First-principles data

Task: estimate the r2SCAN result for CsMnFeS3 (cesium manganese iron sulfide) [C222_1, #20].
Answer: average volume per atom 27 Å³ per atom

Q: What does r²SCAN+rVV10 give for Tl4GeS4 [Cc]?
A: The mass per unit volume is 6.88 g/cm^3, the formation energy ΔEcp relative to the most competing phases is -25 meV atom⁻¹ and the energy of cohesion is 3.36 eV per atom.
Experiment gives Tl4GeS4 (monoclinic) a density of 6.74 g/cm³ (directly measured density).

Q: What does r²SCAN+D4 give for CNBr [Pmmn]?
A: The mass per unit volume is 2.66 g/cm^3 and the formation energy ΔEcp relative to the most competing phases is 525 meV atom⁻¹.
Experiment gives it a density of 2.005 g/cm³.

Q: What does PBE give for Mg3O(BO3)Br [R3m, #160]?
A: The computed smallest direct band-gap energy Eg,dir is 3.99 eV.

Q: What does r2SCAN give for NaCaSb (sodium calcium antimonide) [F-43m, #216]?
A: The average volume per atom is 33 Å³ per atom.

Q: What does r²SCAN+rVV10 give for Ge2Te [P-3m1]?
A: The mass per unit volume is 5.74 g/cm^3, the formation energy ΔEcp relative to the most competing phases is 90 meV atom⁻¹, the energy of cohesion is 3.50 eV per atom and the DOS(EF) is 0.10 per eV per atom.

Q: What does r²SCAN+rVV10 give for CsCl5 [I4/mmm]?
A: The mass per unit volume is 2.66 g/cm^3, the formation energy ΔEcp relative to the most competing phases is 11 meV atom⁻¹ and the energy of cohesion is 2.17 eV per atom.

Q: What does PBEsol give for LaRh2Si2 [I4/mmm]?
A: The formation energy per atom is -1.1 eV per atom.

Q: What does HSE06 give for HgF2 [Fm-3m]?
A: The formation energy per atom is -1.5 eV per atom.
In the lab, HgF2 (Fm-3m) shows a formation enthalpy of -422.58 kJ/mol, or -1.4599 eV/atom (298 K).

Q: What does r2SCAN give for YCuTe2 (yttrium copper telluride) [P3m1, #156]?
A: The Debye sound velocity is 2.32 km s⁻¹, the fastest elastic wave speed in any crystal direction is 4.13 km s⁻¹, the minimum acoustic velocity v_min over all propagation directions is 1.73 km s⁻¹, the Zac (polycrystalline) is 23.2 MRayl and the κ_min (Cahill, 300 K) is 0.46 W m⁻¹ K⁻¹.

Task: estimate the r²SCAN+U result for Mn2V3O8 (manganese vanadium oxide) [R-3, #148].
Answer: largest site-resolved magnetic moment 3.96 μ_B, saturation magnetisation μ_0M_s 0.00 T and E(lowest non-FM order) − E(FM) -10 meV per magnetic atom

Task: estimate the r²SCAN+rVV10 result for plumbous hydroxide [Aea2, #41].
Answer: mass per unit volume 5.80 g/cm^3, formation energy ΔEcp relative to the most competing phases 69 meV atom⁻¹ and energy of cohesion 3.78 eV per atom
Experiment gives Pb(OH)2 (phase not stated) a density of 5.69 g/cm³.